First-principles data

crystal, case, method, average Mn–O(phosphoryl) bond length [Å], d_avg(Mn–OH₂) [Å], number of H-bonds donated by the solute to the outer waters, number of H-bonds accepted from outer-shell waters
aqueous [Mn(C2H4O7P2)(H2O)4]²⁻, "octahedral, sextet, ligand bound by 2 phosphoryl O, protonated at alcohol O; ligand, in any protonation state: 1-hydroxyethane-1,1-diphosphonate", B3LYP-D4/C-PCM with 12 explicit outer waters, 2.162, 2.249, 5, 11